First-principles data

Q: What does the study of a defect (r2SCAN+rVV10, against HSE06's band edges, with one trapped carrier's self-interaction removed) give for Be_B in BPSe₂S₂ (space group P4̄)?
A: The defect's formation energy in mid-gap, under the growth that favours it is 0.31 eV.